Computed values

## CaBi<sub>2</sub>S<sub>2</sub>O<sub>2</sub> [#8]
TASK results
electron effective mass: 0.75 m_e

## RbAlSe<sub>2</sub> [#166]
BEEF-vdW results
electron effective mass: 0.17 m_e